Simulation summary

Task: estimate the r²SCAN+rVV10//rev-vdW-DF2 result for the bond-breaking step N₂H₄* → NH₂NH* + H* on oxygen-precovered ruthenium (101̄5), 8.9 O nm⁻² (lateral cell area: 1.35 nm²) (remark: the same calculation in rev-vdW-DF2 missed its lab check on clean surfaces' barriers; the layer rearranges into a higher form than its reference, and a lower one may exist; the search may have missed a lower arrangement of the layer; any barrier to entering the layer is left out).
Answer: energy of the activated complex relative to the reactant in the gas phase -0.96 eV